Computed values

Q: What does DFT (r2SCAN) give for La2AuZn3Al4 (P-4m2)?
A: The calculated electronic band gap Eg with SOC included is 0.00 eV.

Q: What does DFT (r2SCAN) give for RuRhPt (I4mm)?
A: The calculated electronic band gap Eg with SOC included is 0.00 eV.